Calculated properties

In$_{3}$GaAl$_{2}$As$_{6}$ (space group Cm) (+1.2% biaxial strain in the (001) plane) was studied in DFT-r2SCAN, where its electron effective mass equals 0.06 electron masses.